Computed values

Compound & Symmetry & Functional & Formation energy [eV/atom] \\
\hline
rhombohedral In2BaP2 & R-3m & r²SCAN+rVV10 & -0.76 \\